Ti2HfC in P63/mmc by DFT-PBEsol -> bulk modulus B 139 GPa
V5WRu4 in P4/mmm by rev-vdW-DF2 -> calculated bandgap 0.00 eV
Ta8Hg in I4/mmm, uniaxial [110] strain of +1.6% by DFT-r2SCAN -> volume 18.4 Å³ per atom
Ca6SiGeO2 in P4/mmm by DFT-HSE06 -> enthalpy of formation -1.55 eV/atom
EuAg in Pnma by PET-OMat-S (machine-learned potential) -> bulk modulus B 35 GPa
MgZn2Te3 in Imm2 by DFT-HSE06 -> relative energy vs. Cc ordering 0.178 meV per atom
NbW2Te6 in Cm by DFT-HSE06 (remark: doubtful: it includes the strain energy of another functional's geometry) -> enthalpy of formation -0.25 eV/atom
Sr2Cu2Al in R-3m, ε_biax = -2.4% in the (0001) plane by DFT (LDA) -> density of states within about 0.2 eV of the Fermi energy 0.651 states/eV per atom
HfAgZn2 in Fm-3m, at the lattice parameters of LaAgZn2 by MS2 -> density of states within about 0.2 eV of the Fermi energy 0.520 states/eV per atom, mean magnitude of the group velocity on the Fermi surface 5.397 10⁵ m/s
C18H16N4O2 in P-1, pressurized to 4 GPa by HSE06+D3(BJ) -> effective mass of electrons 4.34 mₑ
TiPt2S2Se4 in P-3m1, ε_biax = +1% in the (0001) plane by HSE06+D3(BJ) -> calculated bandgap 0.00 eV
Zr2TiMoN4 in P2/m, biaxially strained by +3% in the (100) plane, cell otherwise fixed by DFT-r2SCAN -> density of states within about 0.2 eV of the Fermi energy 0.327 states/eV per atom, strain energy per atom 36.26 meV per atom, average in-plane normal stress (+ tensile, − compressive) 17.07 GPa
Mg3Cd2ZnS6 in P-4m2 by BEEF-vdW -> θ_D from the mean sound velocity 292.6 K
CuPtAl12 in R-3 by DFT-r2SCAN -> density of states within about 0.4 eV of the Fermi energy 0.353 states/eV per atom
Ta3Co4Ge4 in Immm by BEEF-vdW -> volume 14.0 Å³ per atom
HfZrPt2AlBi in I-4, -1% uniaxial strain along [001] by DFT-r2SCAN -> average strain perpendicular to the loading direction 0.321 %